Simulation summary

- hydroxyl-covered monoclinic HfO₂(1̄11) with OH densities of 2.3 nm⁻² (terminal) and 2.3 nm⁻² (bridging), Hf atom (in C9H16HfN2; bonded to 2 N and 6 C, and to 2 O of the surface) of the adsorbed product of the step O-Hf(C5H5)(NMe2)2* + O → O-Hf(C5H5)(NMe2)(NMeCH2)* + OH (earlier: HfCp(NMe2)3 binds at O-H and loses NMe2 as HNMe2), θ = 0.76 nm⁻²: PBEsol ΔSCF on r2SCAN+rVV10 geometries (remark: its lab check passed, but had no case like this; its calibration, in a metal, may not carry over; the product may have lower forms; less sure for a transition metal in a compound) core-level Hf 4f7/2 binding energy (from the vacuum level of the adsorbate-free surface, calibrated to one measured line) 20.62 eV